formula, system, theory, remark, segregation energy from the same sort of site in bulk CuAl2 (negative if bound) at the most stable site [eV]
Si substituting for Al at the (112)[1-10] symmetric tilt grain boundary in θ-CuAl2, 1.21 solute atoms per nm², RPBE, not checked against measurements; may include another fault beside the boundary; a lower structure may exist, -0.03